AuGa, (001) film, about 13 Å thick | revPBE | electronic density of states near the Fermi level (within about 0.2 eV) 0.343 states/eV per atom
hcp iron [P6$_{3}$/mmc, no. 194] | LDA (VWN) | electronic density of states near the Fermi level (within about 0.2 eV) 1.178 states/eV per atom | mean Fermi velocity ⟨v$_{F}$⟩ 3.725 10⁵ m/s
TiPdZn$_{2}$(110) slab [P4/mmm, no. 123], 6.4 Å film | GGA-PBEsol | electronic density of states near the Fermi level (within about 0.2 eV) 0.817 states/eV per atom
Ta$_{2}$W$_{2}$Mo(010) slab [Cm, no. 8], 6.7 Å film | GGA-PBEsol (remark: doubtful) | electronic density of states near the Fermi level (within about 0.2 eV) 0.879 states/eV per atom
HfSeTe [P3m1, no. 156], 2D form, 1 layer | DFT-LDA | electronic density of states near the Fermi level (within about 0.2 eV) 0.268 states/eV per atom
Sr$_{2}$AgO$_{4}$ [I4/mmm, no. 139] | AM05 (remark: doubtful) | electronic density of states near the Fermi level (within about 0.2 eV) 0.211 states/eV per atom
TiNbGa$_{2}$(110) slab [Pmmm, no. 47], 11.4 Å film | PW91 | electronic density of states near the Fermi level (within about 0.2 eV) 0.881 states/eV per atom
NiCu [P-6m2, no. 187] | GGA-PBEsol (remark: doubtful) | electronic density of states near the Fermi level (within about 0.2 eV) 0.834 states/eV per atom
NbCd$_{3}$ [Pm-3m, no. 221] | GGA-PBEsol | electronic density of states near the Fermi level (within about 0.2 eV) 0.416 states/eV per atom | mean Fermi velocity ⟨v$_{F}$⟩ 4.822 10⁵ m/s
marcasite-type copper diselenide(010) slab, 15.3 Å film | GGA-PBEsol | electronic density of states near the Fermi level (within about 0.2 eV) 0.525 states/eV per atom
Mo$_{3}$MnAl$_{2}$ [P4mm, no. 99] | GGA-PBEsol | electronic density of states near the Fermi level (within about 0.2 eV) 0.668 states/eV per atom | Hill-averaged shear modulus G$_{H}$ 98.88 GPa | VRH-averaged elastic modulus E 255.1 GPa | single-crystal elastic constant C11 340.0 GPa | single-crystal elastic constant C12 123.0 GPa | single-crystal elastic constant C13 154.4 GPa
rock-salt titanium nitride [Fm-3m, no. 225] | GGA-PBE | electronic density of states near the Fermi level (within about 0.2 eV) 0.429 states/eV per atom | mean Fermi velocity ⟨v$_{F}$⟩ 6.954 10⁵ m/s
Ta3GeSi5, (001) film, about 13 Å thick ({0001} on the underlying hexagonal axes), with Sn for the outermost Si | r²SCAN | electronic density of states near the Fermi level (within about 0.2 eV) 0.579 states/eV per atom
CoNiGeSi(010) slab [Pmn2$_{1}$, no. 31], 5.3 Å film | GGA-PBE | electronic density of states near the Fermi level (within about 0.2 eV) 1.031 states/eV per atom
CdNiTiTe4 [R3m] | rev-vdW-DF2 | electronic density of states near the Fermi level (within about 0.2 eV) 0.774 states/eV per atom
MoMn [Cmmm], (010) surface, 12.7 Å film | GGA-PBEsol | electronic density of states near the Fermi level (within about 0.2 eV) 1.136 states/eV per atom | near-E$_{F}$ spin polarization 28.34 % | maximum local spin moment 2.047 μ_B